Calculated properties

| crystal | space group | system | theory | result |
|---|---|---|---|---|
| In$_5$AlP$_6$ | No. 115 | ε_[001] = -1.2%, uniaxial | MACE-MPA-0 (machine-learned potential) | energy relative to the unstrained cell 0.593 meV/atom; uniaxial stress, positive in tension -0.611 GPa |
| NiCuAl2 | P4/mmm | +1% biaxial strain in the (001) plane | MACE-MPA-0 (machine-learned potential) | energy relative to the unstrained cell 0.649 meV/atom; mean in-plane stress, positive in tension 0.855 GPa |
| Hf$_3$S$_5$Te | - | two-dimensional crystal, biaxially strained in plane by +6% | PET-OMat-S+D3(BJ) (machine-learned potential) | energy relative to the unstrained cell 68.58 meV/atom; mean in-plane stress, positive in tension 4.180 N/m |
| brookite TiO$_2$ | - | under biaxial strain of -0.8% in the (010) plane | MACE-MPA-0+D3(BJ) (machine-learned potential) | energy relative to the unstrained cell 1.140 meV/atom; mean in-plane stress, positive in tension -2.095 GPa |
| FeSn$_2$ | No. 69 | ε_[001] = -1%, uniaxial | CHGNet 0.3.0 (machine-learned potential) | energy relative to the unstrained cell 0.281 meV/atom; uniaxial stress, positive in tension -0.518 GPa |
| CoAg | No. 187 | ε_[11$\bar{2}$0] = -1.2%, uniaxial | SevenNet-0 (machine-learned potential) | energy relative to the unstrained cell 1.044 meV/atom; uniaxial stress, positive in tension -1.978 GPa |
| Hf5TiN6 | P4/mmm | +1% uniaxial strain along [100] | PET-OMAD-S (machine-learned potential) | energy relative to the unstrained cell 1.174 meV/atom; uniaxial stress, positive in tension 3.417 GPa |
| Ga3P2Sb | P3m1 | -3% biaxial strain in the (0001) plane, other dimensions held | PET-OMAD-S (machine-learned potential) | energy relative to the unstrained cell 21.89 meV/atom; mean in-plane stress, positive in tension -5.470 GPa |